Q: What does r2SCAN+U give for Ra2NpAmO6 (space group P-1)?
A: The minimum neptunium–oxygen bond distance d_min is 2.13 angstrom, the minimum americium–oxygen bond distance d_min is 2.25 angstrom and the minimum radium–oxygen bond distance d_min is 2.85 angstrom.

Task: estimate the r2SCAN+U result for double perovskite BaPrMn2O6.
Answer: minimum manganese–oxygen bond distance d_min 1.93 angstrom, minimum praseodymium–oxygen bond distance d_min 2.64 angstrom and minimum barium–oxygen bond distance d_min 2.76 angstrom

Task: estimate the r2SCAN+rVV10 result for CsBCl4 (space group P42/nmc).
Answer: minimum boron–chlorine bond distance d_min 1.86 angstrom and minimum cesium–chlorine bond distance d_min 3.57 angstrom

Task: estimate the r2SCAN+U result for BaGa2UI8 (space group P2/m).
Answer: minimum uranium–iodine bond distance d_min 2.97 angstrom, minimum gallium–iodine bond distance d_min 3.06 angstrom and minimum barium–iodine bond distance d_min 3.42 angstrom

Q: What does DFT-r2SCAN give for MgAu2Al (space group P63/mmc)?
A: The minimum gold–aluminum bond distance d_min is 2.63 angstrom and the minimum magnesium–gold bond distance d_min is 2.89 angstrom.

Q: What does DFT-r2SCAN give for Ac2AgP2O (space group C2/m)?
A: The nearest-neighbour P–P distance is 2.24 angstrom, the minimum actinium–oxygen bond distance d_min is 2.50 angstrom and the minimum silver–phosphorus bond distance d_min is 2.50 angstrom.

Q: What does DFT-r2SCAN give for ScZr (space group Cmcm)?
A: The nearest-neighbour Zr–Zr distance is 2.82 angstrom and the minimum scandium–zirconium bond distance d_min is 3.17 angstrom.

Q: What does r2SCAN+rVV10 give for CsRbSiOSeS (space group C2/m)?
A: The minimum silicon–oxygen bond distance d_min is 1.70 angstrom, the minimum silicon–sulfur bond distance d_min is 2.07 angstrom, the minimum silicon–selenium bond distance d_min is 2.22 angstrom, the minimum rubidium–sulfur bond distance d_min is 3.27 angstrom and the minimum cesium–oxygen bond distance d_min is 3.29 angstrom.

Q: What does r2SCAN+rVV10 give for CmAs (space group Fm-3m)?
A: The Cm–As nearest-neighbor distance is 2.95 angstrom.

Task: estimate the r2SCAN+rVV10 result for RbTlS4 (space group P1).
Answer: nearest-neighbour S–S distance 2.05 angstrom, minimum thallium–sulfur bond distance d_min 2.89 angstrom and minimum rubidium–sulfur bond distance d_min 3.30 angstrom

Q: What does DFT-r2SCAN give for Mg2TiRh3 (space group Cmmm)?
A: The minimum titanium–rhodium bond distance d_min is 2.61 angstrom and the minimum magnesium–rhodium bond distance d_min is 2.65 angstrom.

Task: estimate the DFT-r2SCAN result for NaB15 (space group I212121).
Answer: nearest-neighbour B–B distance 1.70 angstrom and minimum sodium–boron bond distance d_min 2.52 angstrom

Task: estimate the r2SCAN+rVV10 result for KMgI2Cl (space group P21/m).
Answer: minimum magnesium–chlorine bond distance d_min 2.36 angstrom, minimum magnesium–iodine bond distance d_min 2.92 angstrom and minimum potassium–chlorine bond distance d_min 3.00 angstrom

Q: What does DFT-r2SCAN give for RbPtO2 (space group Cmcm)?
A: The minimum platinum–oxygen bond distance d_min is 1.97 angstrom and the minimum rubidium–oxygen bond distance d_min is 2.83 angstrom.

Q: What does DFT-r2SCAN give for Sr3IrGa (space group Pmmn)?
A: The minimum iridium–gallium bond distance d_min is 2.42 angstrom and the minimum strontium–iridium bond distance d_min is 3.13 angstrom.

Task: estimate the DFT-r2SCAN result for YNiIr2B2 (space group Cmmm).
Answer: minimum nickel–boron bond distance d_min 2.11 angstrom, minimum iridium–boron bond distance d_min 2.24 angstrom and minimum yttrium–boron bond distance d_min 3.00 angstrom

Task: estimate the r2SCAN+rVV10 result for C12H16N6O6 (space group P21/c).
Answer: minimum carbon–hydrogen bond distance d_min 1.08 angstrom, minimum oxygen–nitrogen bond distance d_min 1.23 angstrom, minimum carbon–nitrogen bond distance d_min 1.32 angstrom and minimum carbon–oxygen bond distance d_min 1.42 angstrom

Q: What does DFT-r2SCAN give for V2Mn3Al (space group Cmmm)?
A: The minimum vanadium–manganese bond distance d_min is 2.57 angstrom and the minimum manganese–aluminum bond distance d_min is 2.61 angstrom.

Task: estimate the DFT-r2SCAN result for ordered CaGa0.8Al0.2 (space group P4/mmm).
Answer: minimum calcium–gallium bond distance d_min 3.14 angstrom and minimum calcium–aluminum bond distance d_min 3.21 angstrom

Q: What does DFT-r2SCAN give for Zn2Ga5Al2 (space group P-1)?
A: The minimum zinc–gallium bond distance d_min is 2.60 angstrom, the minimum gallium–aluminum bond distance d_min is 2.68 angstrom and the nearest-neighbour Ga–Ga distance is 2.68 angstrom.

Q: What does r2SCAN+rVV10 give for C13H16O2 (space group P21)?
A: The minimum carbon–hydrogen bond distance d_min is 1.09 angstrom, the minimum carbon–oxygen bond distance d_min is 1.23 angstrom and the nearest-neighbour C–C distance is 1.34 angstrom.

Task: estimate the DFT-r2SCAN result for Ca2Sc4Bi3O2 (space group I4/mmm).
Answer: minimum scandium–oxygen bond distance d_min 2.23 angstrom, minimum calcium–oxygen bond distance d_min 2.49 angstrom, minimum scandium–bismuth bond distance d_min 3.02 angstrom and minimum calcium–bismuth bond distance d_min 3.17 angstrom

Q: What does r2SCAN+rVV10 give for Ga2Nb3S6 (space group R32)?
A: The minimum niobium–sulfur bond distance d_min is 2.48 angstrom and the minimum gallium–sulfur bond distance d_min is 2.63 angstrom.

Q: What does DFT-r2SCAN give for MgHf3Pt2 (space group Pmc21)?
A: The minimum hafnium–platinum bond distance d_min is 2.64 angstrom and the minimum magnesium–platinum bond distance d_min is 2.76 angstrom.

Q: What does DFT-r2SCAN give for Y2ScRh (space group Imm2)?
A: The minimum scandium–rhodium bond distance d_min is 2.63 angstrom and the minimum yttrium–rhodium bond distance d_min is 2.85 angstrom.

Q: What does DFT-r2SCAN give for HfZrCSe (space group P-3m1)?
A: The minimum hafnium–carbon bond distance d_min is 2.32 angstrom, the minimum zirconium–carbon bond distance d_min is 2.33 angstrom and the minimum hafnium–selenium bond distance d_min is 2.76 angstrom.

Task: estimate the DFT-r2SCAN result for Ti4Bi2P (space group I4/mcm).
Answer: nearest-neighbour P–P distance 2.44 angstrom, minimum titanium–phosphorus bond distance d_min 2.50 angstrom and minimum titanium–bismuth bond distance d_min 2.88 angstrom

Task: estimate the DFT-r2SCAN result for SrSc4Pt5 (space group P4/mmm).
Answer: minimum scandium–platinum bond distance d_min 2.74 angstrom and minimum strontium–platinum bond distance d_min 3.28 angstrom

Task: estimate the DFT-r2SCAN result for Ba2ZnAl2 (space group Immm).
Answer: minimum zinc–aluminum bond distance d_min 2.55 angstrom and minimum barium–aluminum bond distance d_min 3.62 angstrom

Task: estimate the r2SCAN+rVV10 result for Rb2NaInBr6 (space group I4/m).
Answer: minimum indium–bromine bond distance d_min 2.67 angstrom, minimum sodium–bromine bond distance d_min 2.84 angstrom and minimum rubidium–bromine bond distance d_min 3.49 angstrom

Task: estimate the DFT-r2SCAN result for Cu3OF5 (space group P-1).
Answer: minimum copper–fluorine bond distance d_min 1.85 angstrom and minimum copper–oxygen bond distance d_min 1.87 angstrom

Task: estimate the DFT-r2SCAN result for Mn4CoIrSi2 (space group P-4m2).
Answer: minimum cobalt–silicon bond distance d_min 2.43 angstrom, minimum manganese–silicon bond distance d_min 2.43 angstrom, nearest-neighbour Mn–Mn distance 2.44 angstrom and minimum manganese–iridium bond distance d_min 2.56 angstrom